{"formula": "Ta₄AlC₃ MAX phase", "case": "structure optimized with r2SCAN", "xc": "r²SCAN + SOC", "average Fermi velocity [×10⁵ m/s]": 4.28}